Task: estimate the DFT (PBEsol) result for perovskite SrHfO3 with 1 Al substituting for Hf and 1 H interstitial per 8 formula units (most favorable arrangement found, cell and ions relaxed, space group P1, referred to pseudo-cubic axes a ≤ b ≤ c) (remark: the same calculation in PBEsol on the r2SCAN+rVV10 structure missed its lab check).
Answer: optical permittivity along a 4.40, optical permittivity along b 4.25 and optical permittivity along c 4.39

Q: What does ωB97X-D3(BJ) give for the gas-phase abstraction InF3 + SiH3 → InF2 + SiH3F?
A: The reaction entropy at 298 K and 1 bar is 3.6 J/(mol K) and the zero-point contribution to the reaction enthalpy is 10.1 kJ/mol.

Q: What does LAK + defect scattering theory give for the N interstitial (N_i) in hexagonal Al3Ir [P63/mmc, no. 194] (remark: not checked against measurements; the lattice has imaginary phonons in one or more functionals; may not be converged with the cell's size)?
A: The residual resistivity in the dilute limit (averaged over directions) is 34.9 μΩ cm per at.%.

Task: estimate the CCSD(T)//ωB97X-D3(BJ) result for the reaction Sn(NH2)3(g) → Sn(NH2)2(g) + NH2(g) (remark: not checked against measurements).
Answer: bond dissociation energy at 0 K 1.21 eV

Task: estimate the DFT (r2SCAN) result for Mg-Ti co-doped wurtzite GaN with 16.7% Mg and 16.7% Ti on the cation sites ((0001) layer biaxially strained by 0%, one Ga32Mg8Ti8N48 quasirandom cell, no configurational averaging) (remark: the same calculation in r2SCAN+rVV10 missed its lab check).
Answer: optical permittivity perpendicular to c 5.77 and optical permittivity along c 6.00

Task: estimate the DFT (r2SCAN) result for an O atom (bonded to 4 In; 3.58 Å from the defect) at interstitial H (charge -1; as a hydroxyl; nearest metals In at 2.7 Å, In at 2.9 Å, In at 2.9 Å, In at 3.0 Å and In at 3.2 Å) in amorphous In2O3 (remark: not checked against measurements; a learned potential made the glass; the structure isn't a minimum in HSE06; it may ionize in a larger cell; metals trap two of the electrons, and in HSE06 such forms are almost never as stable as charge +1; includes a lasting rearrangement of the glass; without the cell's charged background, about 0.2 eV higher per unit of positive charge; with the core hole its sign may differ).
Answer: initial-state O 1s binding-energy shift (relative to its element's mean in the defect-free film) -0.13 eV and initial-state O 1s binding-energy shift (relative to the same atom without the defect) -0.02 eV

Task: estimate the r2SCAN-D4//ωB97X-D3(BJ) result for the gas-phase EI fragmentation pathway OCH2CF3 + e⁻ → CF3CH2 + O⁺ + 2e⁻ (parent molecule: 2,2,2-trifluoroethoxyl radical) (remark: not checked against measurements).
Answer: thermochemical threshold energy at 0 K 17.59 eV

Q: What does r2SCAN+rVV10 + harmonic transition-state theory on rescaled rev-vdW-DF2 geometries and vibrations give for outward diffusive transport of H at the mixed Al–Sc termination of Al3Sc(111) (1.1 H/nm², most stable site at depth 2.15–4.3 Å → most stable subsurface site at depth ≤ 2.15 Å, no tunneling correction) (remark: not checked against measurements)?
A: The log10 of the rate constant in s⁻¹ (200 °C) is 12.1, the log10 of the rate constant in s⁻¹ (300 °C) is 12.3 and the log10 of the rate constant in s⁻¹ (400 °C) is 12.4.

Q: What does DFT (LDA) give for Y-doped, O-deficient tetragonal ZrO2 (P42/nmc) with Y on 6.25% of cation sites and compensating vacancies on 1.56% of O sites (coherent with the (001) plane of the polar phase at -3% biaxial strain, in its own most stable orientation, one SQS supercell (Zr30Y2O63)) (remark: not checked against measurements)?
A: The shortest edge of the pseudocubic cell is 4.881 Å, the middle edge of the pseudocubic cell is 5.064 Å and the longest edge of the pseudocubic cell is 5.139 Å.

Q: What does harmonic transition-state theory on RPBE//rev-vdW-DF2 give for the reaction Mo(PhEt)* → Mo* + PhEt* on Mo(110) precovered with 8.0 O per nm² (1.12 nm² cell, PhEt: ethylbenzene) (remark: the layer rearranges into a higher form than its reference, and a lower one may exist; only an estimate, as no saddle converged)?
A: The log10 of the backward rate constant in s⁻¹ (300 °C, per site at unit coverages) is 11.1.

Task: estimate the PBEsol on HSE06 geometries result for a Pd substitutional (PdSi) in diamond cubic silicon [Fd-3m, no. 227] (charge +1, spin 1/2, about C3v symmetry, nucleus: Si with 4 Si at 2.35 to 2.36 Å, 5.85 Å from the atom with the most spin, mean of 3 alike).
Answer: net spin on the atom (in its Voronoi cell) 0.013 electrons

Task: estimate the LAK on r2SCAN geometries result for a Ga atom (bonded to 5 O at 1.83 to 2.05 Å) in amorphous InGaZnO4 (cooled at 270 K/ps) (defect-free, quenched sample 8) (remark: such values missed their lab check; a learned potential made the glass).
Answer: quadrupole coupling C_Q of ⁷¹Ga -17.3 MHz